Computed values

RPBE//r2SCAN+rVV10 gives the reaction O-HfCl3* + H2Se → O-HfCl2(SeH)* + HCl (co-reactant's ligand exchange; following O-H* + HfCl4 → O-HfCl3* + HCl; the grafted Hf is bonded to one O and one OH of the surface) on α-cristobalite SiO₂(101) surface with a single-silanol density of 4.9 nm⁻² (1.63 nm² supercell) (remark: not checked against measurements) a binding energy before reaction (negative if bound) of 0.01 eV, a reaction energy from separated reactants to separated products of 0.63 eV, an E(separated products, best site found) − E(separated reactants) of 0.56 eV, an E(adsorbed products) − E(separated reactants), before desorption of 0.59 eV and an E_des (product) of 0.04 eV.

r2SCAN+rVV10 predicts that the etch step (*Si)2(*SiI)SiI + I2(g) → (*Si)2SiI2 + *SiI2 (I2 breaking the Si-Si dimer bond) on I-terminated Si(100)-(2×1), one I per dimer atom (1.18 nm² supercell) (remark: not checked against measurements; includes the strain of a crowded layer) has an initial-state adsorption energy E_ads (negative values indicate binding) of -0.37 eV.